Computed values

r²SCAN gives Ca8Si11 (space group Imm2) a nearest neighbours (Si–Si) of 2.35 Å and a nearest neighbours (Ca–Si) of 3.03 Å.
r²SCAN predicts that Y₄CuAl₁₂ (space group #229) has a nearest neighbours (Cu–Al) of 2.50 Å, a nearest neighbours (Al–Al) of 2.80 Å and a nearest neighbours (Y–Al) of 3.04 Å.